{"formula": "Fe2Co", "sg": "Cmmm", "xc": "r²SCAN", "wavelength (dip in reflectance) [nm]": 410, "reflectance (dip in reflectance) [%]": 51}
{"formula": "C12H34Cl6O14Tb2", "sg": "P-1", "xc": "r2SCAN+rVV10", "nearest neighbours (H–O) [Å]": 0.98, "nearest neighbours (H–C) [Å]": 1.09, "nearest neighbours (H–Cl) [Å]": 1.97, "nearest neighbours (Tb–O) [Å]": 2.34}
{"formula": "NbNi2Cu", "sg": "Pmmn", "xc": "r²SCAN", "remark": "metallic, and in good metals electrons carry most of the heat", "bulk over shear modulus": 3.13, "longitudinal sound speed [km/s]": 5.76, "transverse sound speed [km/s]": 2.73, "mean sound speed [km/s]": 3.07, "Debye temperature [K]": 395, "minimum lattice thermal conductivity [W/(m K)]": 1.2}
{"formula": "Ca3GaN3", "sg": "R3m", "xc": "r²SCAN", "electron mass (in the ab plane) [m_e]": 0.29, "electron mass (along c) [m_e]": 0.35}
{"formula": "SrNi2Si", "sg": "R-3m", "xc": "r²SCAN", "calculated band gap [eV]": 0.00}
{"formula": "Ag2CdO4", "sg": "I41/amd", "xc": "r²SCAN", "mean Bader basin volume (Ag) [Å³]": 14.3, "mean Bader basin volume (Cd) [Å³]": 17.9, "mean Bader basin volume (O) [Å³]": 13.5}
{"formula": "YNiBi", "sg": "P63mc", "xc": "r²SCAN", "sunlight absorbed by an opaque piece [%]": 52, "daylight through a 10 nm film [%]": 22, "width of hyperbolic range [eV]": 0.00, "mean interband ε2 from 800 to 2500 nm": 13}
{"formula": "URu2Zn", "sg": "P4/mmm", "xc": "r²SCAN", "permittivity at 633 nm (ε1)": 5.3, "permittivity at 633 nm (ε2)": 35}
{"formula": "In8Sn", "sg": "I4/mmm", "xc": "r²SCAN", "plasma frequency [eV]": 8.66, "rms Fermi velocity [×10⁵ m/s]": 13.6, "resistivity times mean free path [×10⁻¹⁶ Ω m²]": 9.40, "lowest plasma frequency [eV]": 8.50, "highest plasma frequency [eV]": 8.96, "resistivity times mean free path along best axis [×10⁻¹⁶ Ω m²]": 8.81}
{"formula": "Sr3LaPt2", "sg": "C2/m", "xc": "r²SCAN", "bulk modulus [GPa]": 28}
{"formula": "C8H12O8Si", "sg": "P-421c", "xc": "r2SCAN+rVV10", "mean electron effective mass [m_e]": 2.60}
{"formula": "CaRh3ZnSi", "sg": "P-6m2", "xc": "r²SCAN", "colour CIELAB (L*)": 83, "colour CIELAB (a*)": -6, "colour CIELAB (b*)": 10, "colour CIELAB (C*)": 12}
{"formula": "CsRbSe", "sg": "Pnma", "xc": "r2SCAN+SOC", "valence spin splitting [meV]": 0.00, "valence spin splitting coefficient α [eV Å]": 0.00, "conduction spin splitting [meV]": 0.00, "conduction spin splitting coefficient α [eV Å]": 0.00}
{"formula": "Sb3AsS6", "sg": "Pmc21", "case": "Mössbauer hyperfine parameters of 121Sb", "xc": "r2SCAN+rVV10", "mean isomer shift against InSb [mm/s]": -6.13}
{"formula": "CoRuSb4", "sg": "P2/m", "xc": "r²SCAN", "elastic constant (C44) [GPa]": 54.2, "elastic constant (C55) [GPa]": 116, "elastic constant (C66) [GPa]": 96.7, "elastic constant (C15) [GPa]": -8.1, "elastic constant (C25) [GPa]": -0.8, "elastic constant (C35) [GPa]": 8.0}
{"formula": "HfZr2Al", "sg": "P4/mmm", "xc": "r²SCAN", "states at the Fermi level [per eV per atom]": 0.98}